Calculated properties

| Formula | Symmetry | Case | Method | Result |
|---|---|---|---|---|
| BP$_{1-x}$As$_x$ (x = 0.508) | F$\bar{4}$3m | random substitutional alloy | r2SCAN | formation energy -0.3 eV per atom |
| (110) melilite-type Sr$_2$MnGe$_2$O$_7$ surface | - | Sr termination above 2 O, from the bulk band edges | r2SCAN+U | electron affinity 2.0 eV |